DFT results

r²SCAN predicts that tetragonal Ni1 Si1 Zr1 (100) in I4/mmm, No. 139 (11.1 Å film) has a mean distance to the nearest neighbour of 2.463 Å, a distance between the film's outermost nuclei of 9.434 Å and a shortest distance between two atoms of 2.307 Å.